Simulation summary

LDA predicts that scandium-doped ZrO$_2$ in the polar Pca2_1 phase, Sc on 6.25% of cation sites with compensating V_O on 1.56% of O sites ((001) film, 0% biaxial strain, one Zr$_{30}$Sc$_2$O$_{63}$ SQS, lowest-barrier unconstrained switching path found, 32 f.u.) (remark: not checked against measurements; the path passes a structure below both polar states) has a transition-state energy for polarization switching, relative to the initial polar state of 30.3 meV per formula unit.
r²SCAN+rVV10 gives HfO$_2$ (Pca2₁) doped with Ti at 6.25% of the cation sublattice ((001) film, -2% biaxial strain, one Hf$_{30}$Ti$_2$O$_{64}$ SQS, lowest-barrier unconstrained switching path found, 32 f.u.) (remark: not checked against measurements; the path passes a structure below both polar states) a transition-state energy for polarization switching, relative to the initial polar state of 31.9 meV per formula unit.
r²SCAN+rVV10 gives calcium-doped HfO$_2$ in the polar Pca2_1 phase, Ca on 3.12% of cation sites with compensating V_O on 1.56% of O sites (biaxially strained (+3%) (111) film, single Hf$_{31}$CaO$_{63}$ SQS, coherent polarization reversal, O-crossing path through Pbcm (cation planes traversed)) (remark: not checked against measurements) a transition-state energy for polarization switching, relative to the initial polar state of 173.9 meV per formula unit, a total energy change on polarization reversal with the dopant configuration frozen of -3.4 meV per formula unit, a spontaneous polarisation along c, taken as half the switched charge of 74.9 μC/cm2 and a spontaneous polarization along the film normal of 42.1 μC/cm2.
r²SCAN+rVV10 predicts that the polar Pca2₁ phase of HfO$_2$ with 6.25 cat.% Al and compensating vacancies on 1.56% of O sites, the Al filling adjacent cation planes perpendicular to b in turn (unstressed, Hf$_{30}$Al$_2$O$_{63}$ simulation cell, polarization switching of 32 f.u. along the lowest unconstrained path identified) (remark: not checked against measurements) has a transition-state energy for polarization switching, relative to the initial polar state of 22.0 meV per formula unit.
r2SCAN gives magnesium-doped HfO$_2$ in the polar Pca2_1 phase, Mg on 3.12% of cation sites with compensating V_O on 1.56% of O sites ((111) epitaxial film, biaxial strain of -3%, alloy modelled by one Hf$_{31}$MgO$_{63}$ SQS, spatially uniform switching where the spacer layers turn polar and the polar layers turn into spacers) (remark: not checked against measurements) a transition-state energy for polarization switching, relative to the initial polar state of 42.0 meV per formula unit, a total energy change on polarization reversal with the dopant configuration frozen of 30.5 meV per formula unit and a spontaneous polarisation along c, taken as half the switched charge of 53.6 μC/cm2.
r²SCAN+rVV10 predicts that polar orthorhombic (Pca21) ZrO2 with Pb on 9.38% of the cation sites and compensating vacancies on 4.69% of the O sites (stress-free, one quasi-random Zr29Pb3O61 cell, lowest unconstrained path found for polarization reversal in 32 formula units) (remark: not checked against measurements) has a transition-state energy for polarization switching, relative to the initial polar state of 40.6 meV per formula unit.
HSE06 on r²SCAN+rVV10 geometries predicts that Gd-substituted wurtzite AlN (33.3% cation-site substitution) ((0001) film, -1% biaxial strain, one Al$_{32}$Gd$_{16}$N$_{48}$ SQS, lowest-barrier unconstrained switching path found, 48 f.u.) (remark: not checked against measurements) has a transition-state energy for polarization switching, relative to the initial polar state of 17.9 meV per formula unit.
r2SCAN predicts that ZrO$_2$ (Pca2₁) doped with Ce at 9.38% of the cation sublattice (zero stress, single Zr$_{29}$Ce$_3$O$_{64}$ SQS, homogeneous polarization switching via the tetragonal phase) (remark: not checked against measurements) has a transition-state energy for polarization switching, relative to the initial polar state of 26.7 meV per formula unit, a total energy change on polarization reversal with the dopant configuration frozen of 2.8 meV per formula unit and a spontaneous polarisation along c, taken as half the switched charge of 47.2 μC/cm2.